| Formula | Case | Theory | Hirshfeld charge on the V atom [e] | Hirshfeld charge on the hydroxo ligand [e] | Hirshfeld charge on each ethoxo ligand [e] | Hirshfeld spin population on the V atom | Hirshfeld spin population on the hydroxo ligand | Hirshfeld spin population on each ethoxo ligand |
|---|---|---|---|---|---|---|---|---|
| gaseous V(OH)(OEt)3⁻ | triplet, anion of: triethoxo(hydroxo)vanadium | ωB97X-D3(BJ) | 0.43 | -0.31 | -0.38 | 1.79 | 0.05 | 0.05 |